With r2SCAN, we obtain for delta3-molybdenum mononitride a bare plasma frequency ωpl of 3.37 eV, a Fermi velocity vF (rms) of 3.70 ×10⁵ m/s, a ρ0λ product of 17.9 ×10⁻¹⁶ Ω m², a lowest plasma frequency ωp of 3.25 eV, a plasma frequency along the direction where it is highest of 3.60 eV and a figure of merit ρλ along the optimal transport axis of 17.6 ×10⁻¹⁶ Ω m².